- MgZn₃Se₃Te (space group P3m1): optB88-vdW computed maximum bandgap in the neighbourhood of the Fermi energy 0.722 eV, computed gap between the highest occupied and lowest unoccupied levels 0.722 eV
- Y₂GeO₅ (space group C2/c): HSE06 hybrid DFT computed maximum bandgap in the neighbourhood of the Fermi energy 5.878 eV, computed gap between the highest occupied and lowest unoccupied levels 5.878 eV
- Si₃As₄ (space group P4̄3m), P dopant on an As site (P_As), 1-in-16 replacement: PBE0@PBE computed maximum bandgap in the neighbourhood of the Fermi energy 1.512 eV, computed gap between the highest occupied and lowest unoccupied levels 1.512 eV
- ZnAl₂O₄ spinel (space group Fd3̄m): MS0 computed maximum bandgap in the neighbourhood of the Fermi energy 4.642 eV, computed gap between the highest occupied and lowest unoccupied levels 4.642 eV